Simulation summary

EtCpH adsorbed on Al-terminated NiAl(100), EtCpH: 1-ethylcyclopentadiene
functional: rev-vdW-DF2
zero-point energy change on adsorption: -0.03 eV
net Bader charge on the adsorbate: -2.57 e
work function change on adsorption (one adsorbate per 1.0 nm²): 0.05 eV
highest harmonic wavenumber of the adsorbate: 3005 cm-1

Al(N(CH3)2)2I adsorbed on Al/Cu-terminated θ-CuAl2(101)
functional: rev-vdW-DF2
zero-point energy change on adsorption: 0.06 eV
net Bader charge on the adsorbate: -0.40 e
work function change on adsorption (one adsorbate per 1.41 nm²): -0.36 eV
highest harmonic wavenumber of the adsorbate: 3034 cm-1

Hacac adsorbed on Al-terminated Ni2Al3(10-11), Hacac: acetylacetone (enol)
functional: rev-vdW-DF2
zero-point energy change on adsorption: 0.01 eV
net Bader charge on the adsorbate: -1.67 e
work function change on adsorption (one adsorbate per 1.21 nm²): -0.30 eV
highest harmonic wavenumber of the adsorbate: 3070 cm-1